| Crystal | Space group | System | Theory | Remark | Result |
|---|---|---|---|---|---|
| AgNCO | #11 | O-site As, 1 in 8 | N12 | - | cell spin magnetic moment 1 μB; max. atomic spin moment m_s 0.198 μB |
| MnPbTeO₆ | #149 | - | HISS | not the ground state | max. atomic spin moment m_s 2.791 μB |
| AlB2-type hafnium diboride | #191 | Hf-site Re, 1 in 8 | SCAN | doubtful: it includes the strain energy of another functional's geometry | substitution energy E_sub 3.97 eV |
| V2PtSi2 | P4/mbm | (100) surface, 6.2 Å film | r²SCAN | - | average nearest-neighbor distance ⟨d_NN⟩ 2.345 angstrom; slab thickness d between the centres of the outermost atoms 5.327 angstrom; shortest interatomic contact 2.333 angstrom |
| ordered Ga₀.₈₇₅Al₀.₁₂₅As | #8 | neutral As on the Ga site (site 3 of 7), 48-atom cell, from the pure elements | GGA-PBEsol | - | defect formation energy 2.09 eV |
| Zr₃Co₂Cu₃ | #157 | neutral interstitial C, 24-atom cell | rMGGAC | - | density of states within about 0.4 eV of the Fermi energy 0.713 states/eV per atom |
| ordered InSe₀.₇₅S₀.₂₅ | - | In-site Ga (site 1 of 4) in a sheet, 12.5% Ga | r²SCAN | - | VBM depth below vacuum 6.28 eV |
| Pd₃NiSe₄ | #84 | Pd-site Bi (site 1 of 2), 1 in 12 | HSE | - | density of states within about 0.4 eV of the Fermi energy 0.147 states/eV per atom |